r²SCAN on r²SCAN+rVV10 geometries run on AlN (0001) face with adsorbed fluorine (F/top-layer Al atomic ratio = 0.75), F atom (bonded to W; F-W 1.83 Å) of intact adsorbed WF6, coverage 1.00 per nm² (remark: the slab has an unscreened polarization field; a bond of the surface opens; less sure, as electrons probably drifted into a level that the hole pulls down) finished: final-state Bader charge of F, including the core-hole charge = 0.08 e, adsorbate's uptake of Bader electrons in response to core ionisation (overstates the charge transfer) = 0.25